Crystal; Symmetry; System; Functional; Remark; Result
Ti5Si3; P63/mcm, hexagonal; Sb diffusion by exchange with a vacancy, starting from an Sb_Ti–V_Ti pair, whose minimum-energy arrangement puts Sb on the Si sublattice; optB86b-vdW on r2SCAN geometries; "not checked against measurements; the host rearranges differently round the pair and the lone vacancy"; solute–vacancy binding energy (positive = attractive) 0.41 eV
cubic Y2O3; Ia-3; Ca on Y's site next to Si on Y's site, in its lowest form at each charge; r2SCAN meta-GGA; "its two charges lie on unlike sites or axes; not checked against measurements"; "(0/+) thermodynamic transition level above the valence band edge 0.36 eV; dε(+1/0)/dP, referenced to the VBM -9 meV/GPa; shift per unit pressure of the (+1/0) trap depth measured from the conduction band edge, EC − ET 36 meV/GPa"
O interstitial near the amorphous HfO2/amorphous InGaZnO4 interface; -; depth 1.1 Å in a-InGaZnO4 from interface 1, q = +2: 1 Hf, 1 O and 1 Zn neighbours, q = -2: 2 In and 1 Zn neighbours; HSE06 hybrid DFT; "one site in one model; a metastable level; includes a wider rearrangement of the stack; the defect moves or rebonds away from this site; not converged with the cell's size; this method missed its lab check"; "ε(+2/+1) − E_VBM, a-InGaZnO4 1.42 eV; trap depth below the conduction band of amorphous InGaZnO4, +2/+1 transition 1.20 eV; ε(+2/+1) − E_VBM, a-HfO2 1.17 eV; trap depth below the conduction band of amorphous HfO2, +2/+1 transition 4.39 eV; ε(+2/0) − E_VBM, a-InGaZnO4 1.29 eV; ε(0/-1) − E_VBM, a-InGaZnO4 1.15 eV"
single Mn atom adsorbed on Ti(0001); -; -; transition-state theory on PBEsol; "the same calculation in r2SCAN+rVV10 missed its lab check on barriers; a lower route may have been missed; the program warned about an electronic state; functionals disagree on its spin"; "k_hop per path along the easiest direction (T = 25 °C) 2.8e+10 s⁻¹; k_hop per path along the easiest direction (T = 100 °C) 8e+10 s⁻¹; k_hop per path along the easiest direction (T = 250 °C) 2.6e+11 s⁻¹"
interstitially incorporated Sb in amorphous Ru80P20; -; inserted into the largest voids, then relaxed, average over sites; r2SCAN meta-GGA; "this method missed its lab check; a learned potential made the glass; other atoms move most in some hops; single hops understate the barrier to diffusion"; Em of the easiest single hop 1.48 eV
amorphous Ga2O3 (a-Ga2O3); -; "Ga atom (bonded to 4 O; 3.63 Å from the defect) at interstitial H (charge +1; as a hydroxyl; nearest metals Ga at 2.3 Å, Ga at 2.4 Å, Ga at 2.4 Å, Ga at 2.5 Å and Ga at 2.9 Å)"; r2SCAN meta-GGA; "not checked against measurements; a learned potential made the glass; without the cell's charged background, about 0.2 eV higher per unit of positive charge; with the core hole its sign may differ"; "initial-state contribution to the Ga 1s binding energy shift from the average over Ga atoms in the defect-free film 0.02 eV; Ga 1s binding energy shift in the initial-state approximation, relative to the same atom without the defect 0.14 eV"
acid-assisted hydrolytic rupture of the Si–Br bond in Si(SiH3)3–Br (a cluster mimicking halogen-etched silicon) by the H3O⁺ ion in aqueous media; -; 6 additional explicit H₂O, etchant at 1 mol L⁻¹, associative reaction path; ωB97M-V/C-PCM//B3LYP-D4; "this method missed its lab check; the change with temperature is unreliable; probably too high, as the hydronium must stay beside the bond"; "lg(k/s⁻¹) per bond from Eyring theory at 80 °C and c(etchant) = 1 mol/L 3.6; lg(k/s⁻¹) per bond from Eyring theory at 160 °C and c(etchant) = 1 mol/L 3.4"
baddeleyite-type HfO2; -; defect pair of a Lu atom occupying a Hf lattice site and an O vacancy, lowest-energy configuration for each charge state; HSE06 hybrid DFT; "the supercell may bias an open shell's anisotropy; not checked against measurements"; "change in defect formation energy at -1.5% volumetric strain under hydrostatic deformation, charge state 0 51 meV; change in defect formation energy at +1.5% volumetric strain under hydrostatic deformation, charge state 0 -51 meV; change in defect formation energy at -2% biaxial strain in the (001) plane for charge state 0 47 meV; change in defect formation energy at +2% biaxial strain in the (001) plane for charge state 0 -96 meV; strain-induced shift in formation energy for charge state q = 0, uniaxial stress along [100], ε = -1% 21 meV; strain-induced shift in formation energy for charge state q = 0, uniaxial stress along [100], ε = +1% -25 meV"